DFT results

Calculations on a neutral Al self-interstitial (Al<sub>i</sub>) in Al<sub>3</sub>Ga<sub>4</sub>As<sub>7</sub> in Imm2, #44 (28-atom cell) with HSE06 hybrid DFT (remark: doubtful) yield a M<sub>tot</sub> per cell of 0.000 Bohr magnetons and a largest on-site spin moment of 0.000 Bohr magnetons. Calculations on neutral antisite Al on the P sublattice (Al<sub>P</sub>) (site 5 of 6) in AlIn<sub>6</sub>P<sub>6</sub>Sb in R3m, #160 (42-atom cell) with r2SCAN+rVV10 (remark: doubtful: the moment doesn't fit the electron count, so bands are partly filled on this k-mesh) yield a M<sub>tot</sub> per cell of 1.111 Bohr magnetons and a largest on-site spin moment of 0.177 Bohr magnetons. With DFT (PBEsol), we obtain for a neutral Cs interstitial in CsFeMo2O8 in P-3 (36-atom cell) (remark: not the ground state) a M<sub>tot</sub> per cell of 14 Bohr magnetons and a largest on-site spin moment of 3.728 Bohr magnetons. With DFT (PBEsol), we obtain for neutral antisite Sb on the Ga sublattice (Sb<sub>Ga</sub>) (site 4 of 6) in AlGa<sub>6</sub>Sb<sub>7</sub> in Cm, #8 (42-atom cell) (remark: doubtful) a M<sub>tot</sub> per cell of 0.444 Bohr magnetons and a largest on-site spin moment of 0.044 Bohr magnetons. Calculations on a vanadium-on-Ag substitution in delafossite GaAgO<sub>2</sub> in R-3m, #166 (1 in 7) with DFT-LDA (remark: doubtful: the moment doesn't fit the electron count, so bands are partly filled on this k-mesh) yield a M<sub>tot</sub> per cell of 2.193 Bohr magnetons and a largest on-site spin moment of 1.768 Bohr magnetons. With DFT (PBEsol), we obtain for a W-on-Ti substitution (W<sub>Ti</sub>) in tetragonal TiMg<sub>2</sub>O<sub>4</sub> (1 in 4) a M<sub>tot</sub> per cell of 1.999 Bohr magnetons and a largest on-site spin moment of 0.968 Bohr magnetons. Calculations on a neutral O vacancy defect (Vac<sub>O</sub>) in Rb<sub>3</sub>OI in P6<sub>3</sub>/mmc, #194 (30-atom cell) with r2SCAN meta-GGA (remark: doubtful: the moment doesn't fit the electron count, so bands are partly filled on this k-mesh) yield a M<sub>tot</sub> per cell of 0.744 Bohr magnetons and a largest on-site spin moment of 0.011 Bohr magnetons. Calculations on a neutral La vacancy defect (Vac<sub>La</sub>) in Ni<sub>2</sub>LaO<sub>4</sub> in I4<sub>1</sub>/a, #88 (28-atom cell) with r2SCAN+rVV10 yield a M<sub>tot</sub> per cell of 7 Bohr magnetons and a largest on-site spin moment of 0.710 Bohr magnetons. Calculations on an Ag-on-Sr substitution (Ag<sub>Sr</sub>) (site 2 of 2) in pseudowollastonite-type SrSiO<sub>3</sub> (1 in 6) with DFT (PBEsol) yield a M<sub>tot</sub> per cell of 1 Bohr magnetons and a largest on-site spin moment of 0.451 Bohr magnetons. Calculations on a Mo-on-Sn substitution (Mo<sub>Sn</sub>) in ilmenite-type SnCaO<sub>3</sub> (1 in 6) with MS1 yield a M<sub>tot</sub> per cell of 2 Bohr magnetons and a largest on-site spin moment of 1.637 Bohr magnetons. Calculations on a neutral Na vacancy defect (Va<sub>Na</sub>) (next to 2 F and 5 O) in Na<sub>2</sub>SVO<sub>4</sub>F<sub>3</sub> in P-1, #2 (44-atom cell) with r2SCAN+rVV10 yield a M<sub>tot</sub> per cell of 7 Bohr magnetons and a largest on-site spin moment of 1.508 Bohr magnetons. Calculations on a P-on-O substitution (P<sub>O</sub>) in LiNbO3-type TaLiO<sub>3</sub> (1 in 24) with r2SCAN+D3(BJ)-ATM yield a M<sub>tot</sub> per cell of 1 Bohr magnetons and a largest on-site spin moment of 0.421 Bohr magnetons. With DFT (PBEsol), we obtain for a neutral Rb vacancy defect (Vac<sub>Rb</sub>) in U<sub>2</sub>RbKO<sub>6</sub> in Fm-3m, #225 (40-atom cell) a M<sub>tot</sub> per cell of 7 Bohr magnetons and a largest on-site spin moment of 0.742 Bohr magnetons. Calculations on a neutral Cd self-interstitial (Cd<sub>i</sub>) in Hg<sub>2</sub>CdSeTe<sub>2</sub> in Cm, #8 (36-atom cell) with DFT (PBEsol) (remark: doubtful) yield a M<sub>tot</sub> per cell of 0.237 Bohr magnetons and a largest on-site spin moment of 0.059 Bohr magnetons. Calculations on a neutral Li interstitial defect (Li<sub>i</sub>) in VNbI<sub>6</sub> in P-31m, #162 (24-atom cell) with HSE06+SOC yield a M<sub>tot</sub> per cell of 5.099 Bohr magnetons, a largest on-site spin moment of 2.513 Bohr magnetons and a maximum on-site orbital magnetic moment (absolute value) of 0.269 Bohr magnetons. Calculations on a S-on-Se substitution (S<sub>Se</sub>) (next to 1 Mn and 3 Sb) in MnSb<sub>4</sub>Se<sub>7</sub> in C2/m, #12 (1 in 21) with r2SCAN meta-GGA (remark: not the ground state) yield a M<sub>tot</sub> per cell of 15 Bohr magnetons and a largest on-site spin moment of 4.355 Bohr magnetons. Calculations on a neutral Sn vacancy in SnGeSi6 in Pmm2 (32-atom cell) with DFT (PBEsol) (remark: doubtful) yield a M<sub>tot</sub> per cell of 0.393 Bohr magnetons and a largest on-site spin moment of 0.055 Bohr magnetons. With r2SCAN+rVV10, we obtain for a Cd-on-Cu substitution (Cd<sub>Cu</sub>) in SnFeCu<sub>2</sub>S<sub>4</sub> in I-42m, #121 (1 in 8) (remark: not the ground state) a M<sub>tot</sub> per cell of 15.09 Bohr magnetons and a largest on-site spin moment of 3.272 Bohr magnetons. With r2SCAN meta-GGA, we obtain for a Pb-on-Li substitution (Pb<sub>Li</sub>) in RuLi<sub>2</sub>Na<sub>2</sub>O<sub>4</sub> in C2/m, #12 (1 in 6) (remark: not the ground state) a M<sub>tot</sub> per cell of 5 Bohr magnetons and a largest on-site spin moment of 1.246 Bohr magnetons. Calculations on Ru substituting for Y in Y2C3N6 in C2/m (1 in 6) with AM05 yield a M<sub>tot</sub> per cell of 1 Bohr magnetons and a largest on-site spin moment of 0.701 Bohr magnetons. Calculations on a neutral Cs vacancy (site 1 of 2) in Cs2BrClF2 in I4mm (30-atom cell) with HSE06 hybrid DFT yield a M<sub>tot</sub> per cell of 1 Bohr magnetons. With DFT (PBEsol), we obtain for a Ge-on-N substitution (Ge<sub>N</sub>) in ZnBa<sub>3</sub>N<sub>2</sub>O in P4/mmm, #123 (1 in 8) (remark: doubtful: the moment doesn't fit the electron count, so bands are partly filled on this k-mesh) a M<sub>tot</sub> per cell of 0.598 Bohr magnetons and a largest on-site spin moment of 0.090 Bohr magnetons. Calculations on a neutral Ta vacancy defect (Va<sub>Ta</sub>) (site 2 of 2) in VTa<sub>3</sub>N<sub>4</sub> in P-6m2, #187 (32-atom cell) with r2SCAN+D3(BJ)-ATM (remark: doubtful) yield a M<sub>tot</sub> per cell of 0.188 Bohr magnetons and a largest on-site spin moment of 0.036 Bohr magnetons. Calculations on a Mo-on-Nb substitution (Mo<sub>Nb</sub>) in NbGaO<sub>4</sub> in P2/c, #13 (1 in 8) with DFT (PBEsol) yield a M<sub>tot</sub> per cell of 1 Bohr magnetons and a largest on-site spin moment of 0.492 Bohr magnetons.